Calculated properties

formula	case	theory	remark	d_avg of the bonds involved in the stretching mode [Å]	Cartesian IFC between the bonded atoms in the bond direction [eV/Å²]	weight of the assigned motion in the band [%]
amorphous SiO2 with 4.1 OH per nm²	band of the antisymmetric Si-O stretch of O bonded to C and Si (mixed with the skeletal bend at Si bonded to C and three O; O-C stretch of CH3 bonded to O; one mode per cell) at the reacting site after the step O-H* + Si(nPr)(OMe)3 → O-Si(nPr)(OMe)2* + MeOH, 1.5 nm² cell	r2SCAN+rVV10	one small patch, and a learned potential made the glass; the product may have lower forms	1.637	24.3	33